r2SCAN predicts that Ga on Al's site near the interface of Al2O3 on Al0.25Ga0.75N(0001) (1.2 Å into the amorphous Al2O3 from interface 2, the N face, (000-1), of Al0.25Ga0.75N against Al2O3, at a site bonded to 1 N + 4 O) (remark: one site in one model; shallow levels aren't counted) has a sole stable charge state within the Al0.25Ga0.75N band gap of 0.00 e.